Simulation summary

| crystal | symmetry | measured | method | remark | formation energy per atom [eV per atom] |
|---|---|---|---|---|---|
| LiS₈ | P1̄ | - | HSE06+D3(BJ) | doubtful: it includes the strain energy of another functional's geometry | -0.14 |
| MgWRh₂ | P4/mmm | - | optB86b-vdW | doubtful: it includes the strain energy of another functional's geometry | -0.32 |
| vanadium diboride | R3̄m | VB2 (P6/mmm): formation enthalpy = -203.76 kJ/mol (298 K) | RPA@r2SCAN | - | -0.62 |
| MgCdSeS | I4₁md | - | DFT (LDA) | - | -0.96 |
| BaZnInSn | R3m | - | DFT-r2SCAN | - | -0.38 |
| Tl₃BiTe₄ | I4/mmm | - | OFR2 | - | -0.23 |
| LiNbRhGa | F-43m | - | MS1 | - | -0.60 |
| chalcopyrite zinc germanium arsenide | - | formation enthalpy = -73.2 kJ/mol, or -0.19 eV/atom | PET-OMAD-S+D3(BJ) (machine-learned potential) | - | -0.07 |
| Zr₂Rh₂AsP | P4̄m2 | - | MS2 | doubtful: it includes the strain energy of another functional's geometry | -1.02 |
| ScSi₂NbO₈ | I4̄m2 | - | DFT (LDA) | - | -3.28 |
| LiNbO3 | P4mm | LiNbO3 (R3c): formation enthalpy = -1338 kJ/mol | DFT (LDA) | doubtful: it includes the strain energy of another functional's geometry | -2.82 |
| CaCoSn | P4/nmm | - | DFT (LDA) | - | -0.40 |
| Cd₂Hg₂SSeTe₂ | Cmm2 | - | DFT (LDA) | - | -0.31 |
| KNaTl₂O₂ | Cm | - | MACE-MPA-0 (machine-learned potential) | - | -1.05 |
| CdSn₄Te₅ | I4 | - | SevenNet-l3i5 (machine-learned potential) | - | -0.30 |
| Mg₂ScNbO₆ | C2/m | - | DFT-r2SCAN | - | -3.09 |
| TiAl₂Si | I4̄m2 | - | TPSS | - | -0.44 |
| NbIn₂ | P4/mmm | - | TM | - | -0.06 |
| CaHfSb | P4/nmm | - | DFT-HSE06 | - | -0.76 |
| SrPtAs | P-6m2 | - | DFT-r2SCAN | - | -1.17 |
| ZrMoGe₄ | Cmmm | - | OFR2 | - | -0.21 |
| Ag₂CuGeTe₄ | I4̄2m | - | DFT-HSE06 | - | -0.13 |
| BaAgZn₂ | R3̄m | - | SCAN | doubtful: it includes the strain energy of another functional's geometry | -0.22 |
| K₂LiIrCl₆ | I4/m | - | SG4 | - | -1.29 |